Computed values

non-crystalline InGaZnO4 carrying 6.9 OH per nm² of surface, O atom (bonded to Mo, and to Zn of the surface) of intact adsorbed MoO2Cl2, coverage 0.86 per nm² by PBEsol ΔSCF on r2SCAN+rVV10 geometries (remark: not checked against measurements; one small patch, and a learned potential made the glass; the surface is metastable, as it has a lower form; partly dissociated, with a bond stretched by over 18%; at best metastable, as a reacted form is lower; a bond of the surface opens) => O 1s core-level shift with respect to Mo-bound O in gaseous MoO2Cl2 -2.63 eV